Within PET-OMat-S (machine-learned potential), V(Fe)^{0} in tetragonal Hf3Ru4Fe (space group P4/mmm, no. 123) (32-atom cell, chemical potentials of the pure elements) is found to have a ΔEf of 1.91 eV. Within BEEF-vdW, V(Co)^{0} (next to 3 Ga and 6 Hf) in trigonal Hf3Co2Ga4 (space group P3, no. 143) (27-atom cell, chemical potentials of the pure elements) (remark: doubtful: it includes the strain energy of another functional's geometry) is found to have a ΔEf of 1.77 eV. A neutral Co vacancy in CoAgCu6 (space group P4/mmm) (32-atom cell, from the pure elements) was studied in r²SCAN, where its ΔEf equals 0.97 eV. Within PBEsol, v(V)^{0} in hexagonal Zr3V2Ge3 (space group P63/mcm, no. 193) (32-atom cell, chemical potentials of the pure elements) is found to have a ΔEf of 2.25 eV. A neutral Pd vacancy in TaRuPtPd (space group Pmmm) (32-atom cell, from the pure elements) was studied in r²SCAN, where its ΔEf equals 2.32 eV. A neutral In interstitial in In2Ga2Se5Te (space group P1) (30-atom cell, from the pure elements) was studied in r2SCAN+rVV10 (remark: doubtful: it includes the strain energy of another functional's geometry), where its ΔEf equals 0.77 eV. V(Hf)^{0} (site 2 of 2) in trigonal Hf3TaSe8 (space group P-3m1, no. 164) (36-atom cell, chemical potentials of the pure elements) was studied in r2SCAN+rVV10 (remark: doubtful: it includes the strain energy of another functional's geometry), where its ΔEf equals 8.10 eV. Within LDA, V(Sb)^{0} (4-fold site) in tetragonal La2ZrRh4Sb3 (space group P-4m2, no. 115) (30-atom cell, chemical potentials of the pure elements) (remark: doubtful: it includes the strain energy of another functional's geometry) is found to have a ΔEf of 4.62 eV. V(N)^{0} (site 1 of 5) in orthorhombic Ta3W2N5 (space group Amm2, no. 38) (50-atom cell, chemical potentials of the pure elements) was studied in r2SCAN+SOC (remark: doubtful: it includes the strain energy of another functional's geometry), where its ΔEf equals 2.33 eV. A neutral Al-on-Mn antisite (next to 6 Mn) in Hf3Mn8Al (space group P3m1) (36-atom cell, from the pure elements) was studied in PBEsol, where its ΔEf equals 0.15 eV. Within PBEsol, V(Hf)^{0} (15-fold site) in orthorhombic Hf3GaN (space group Cmcm, no. 63) (30-atom cell, chemical potentials of the pure elements) is found to have a ΔEf of 3.40 eV. V(Se)^{0} (site 2 of 2) in monoclinic MgCd4Se2Te3 (space group Cm, no. 8) (30-atom cell, chemical potentials of the pure elements) was studied in HSE06 (remark: doubtful: it includes the strain energy of another functional's geometry), where its ΔEf equals 3.27 eV. V(Ag)^{0} (site 2 of 3) in tetragonal Ca2Ag4Zn3Al (space group P-4m2, no. 115) (30-atom cell, chemical potentials of the pure elements) was studied in PBEsol (remark: doubtful: it relaxed to a cell whose proportions differ from the given one's by over 8%), where its ΔEf equals 0.90 eV. Within PBEsol, Zr(Hf)^{0} in triclinic Hf2Zr2C3 (space group P-1, no. 2) (28-atom cell, chemical potentials of the pure elements) is found to have a ΔEf of 0.09 eV. H(i)^{0} in trigonal Mn2RuC6N6 (space group P-31m, no. 162) (30-atom cell, chemical potentials of the pure elements) was studied in PBEsol, where its ΔEf equals 0.93 eV. V(Pt)^{0} (next to 6 S) in trigonal Hf3Pt2S3Se7 (space group P3m1, no. 156) (45-atom cell, chemical potentials of the pure elements) was studied in r2SCAN+D3(BJ), where its ΔEf equals 4.90 eV. Ag(Ir)^{0} (14-fold site) in rhombohedral Sc4Ir3Ag (space group R-3m, no. 166) (32-atom cell, chemical potentials of the pure elements) was studied in HSE06 (remark: doubtful: it includes the strain energy of another functional's geometry), where its ΔEf equals 1.80 eV. Within WC, V(Te)^{0} in CsCl-type barium telluride (32-atom supercell, Ba-rich conditions) (remark: doubtful: it includes the strain energy of another functional's geometry) is found to have a ΔEf of -0.05 eV. Within PET-OMat-S (machine-learned potential), V(Ta)^{0} in cubic LiTaIrAl (space group F-43m, no. 216) (32-atom cell, chemical potentials of the pure elements) is found to have a ΔEf of 2.02 eV. A neutral P-on-Cu antisite in Cu3PS4 (space group P-43m) (32-atom cell, from the pure elements) was studied in HSE06 (remark: doubtful: it includes the strain energy of another functional's geometry), where its ΔEf equals 2.46 eV. A neutral Sb vacancy in Au5SiSb (space group P4/mmm) (28-atom cell, from the pure elements) was studied in PET-OMat-S (machine-learned potential), where its ΔEf equals 0.15 eV. A neutral In vacancy (site 3 of 5) in In5GaP6 (space group Cm) (36-atom cell, from the pure elements) was studied in PBEsol (remark: doubtful: it relaxed to a cell whose proportions differ from the given one's by over 8%), where its ΔEf equals 4.22 eV. Within r²SCAN, He(i)^{0} in tetragonal K2AgCuF6 (space group I4/mmm, no. 139) (30-atom cell, chemical potentials of the pure elements) is found to have a ΔEf of 0.66 eV. Within HSE06, Al(Ir)^{0} in orthorhombic Ti3Ir2NiInAl2 (space group Amm2, no. 38) (27-atom cell, chemical potentials of the pure elements) (remark: doubtful: it includes the strain energy of another functional's geometry) is found to have a ΔEf of 2.09 eV. In(Ir)^{0} in hexagonal SrIr2In9 (space group P6/mmm, no. 191) (36-atom cell, chemical potentials of the pure elements) was studied in MACE-MPA-0 (machine-learned potential), where its ΔEf equals 1.71 eV. Within HSE06, Bi(Ag)^{0} in orthorhombic Cs4Ag2PBi (space group Amm2, no. 38) (32-atom cell, chemical potentials of the pure elements) (remark: doubtful: it includes the strain energy of another functional's geometry) is found to have a ΔEf of 0.56 eV. V(Nb)^{0} (site 3 of 5) in monoclinic HfNb11 (space group C2/m, no. 12) (36-atom supercell, Nb-rich conditions) was studied in PBEsol, where its ΔEf equals 2.79 eV. V(Ga)^{0} (site 6 of 7) in triclinic InGa7As2Sb6 (space group P1, no. 1) (32-atom cell, chemical potentials of the pure elements) was studied in r2SCAN+SOC (remark: doubtful: it includes the strain energy of another functional's geometry), where its ΔEf equals 2.67 eV. V(S)^{0} in trigonal La3SeS2 (space group P-3m1, no. 164) (24-atom cell, chemical potentials of the pure elements) was studied in TM (remark: doubtful: it includes the strain energy of another functional's geometry), where its ΔEf equals 4.97 eV. Zn(Nb)^{0} in tetragonal Ti4Nb4Zn (space group I4/mmm, no. 139) (27-atom cell, chemical potentials of the pure elements) was studied in SevenNet-l3i5 (machine-learned potential), where its ΔEf equals -0.39 eV. V(Ge)^{0} (site 7 of 11) in triclinic SnGe11Si4 (space group P1, no. 1) (32-atom cell, chemical potentials of the pure elements) was studied in r²SCAN, where its ΔEf equals 2.82 eV. Within GAM, V(S)^{0} (next to 2 Ag, 1 Cr and 2 Ti) in monoclinic AgCrTiS4 (space group P2, no. 3) (28-atom cell, chemical potentials of the pure elements) (remark: doubtful: it includes the strain energy of another functional's geometry) is found to have a ΔEf of 0.79 eV.